Simulation summary

Ta$_{8}$BP$_{3}$ (P422) / SevenNet-l3i5 (machine-learned potential) / formation energy per atom: -0.7 eV/atom
Ga$_{2}$InBSb$_{4}$ (R3m) / PET-OMat-S (machine-learned potential) / formation energy per atom: 0.2 eV/atom
Ir3Pd5 (C2/c) / vdW-DF2 / formation energy per atom: 0.1 eV/atom
Al$_{2}$Pd$_{4}$Mg$_{3}$ (P$\bar{3}$m1) / PBEsol / formation energy per atom: -0.7 eV/atom
V5Se2 (I4/mmm) / rVV10 / formation energy per atom: -0.3 eV/atom
SnCrTh$_{2}$N$_{2}$As$_{2}$ (P$\bar{4}$m2) / PBEsol / formation energy per atom: -0.9 eV/atom
rosiaite (lead metaantimonate) / LDA (remark: doubtful: it includes the strain energy of another functional's geometry) / formation energy per atom: -1.7 eV/atom
Pb$_{2}$FeC$_{6}$P$_{6}$ (P$\bar{3}$) / rVV10 / formation energy per atom: 0.9 eV/atom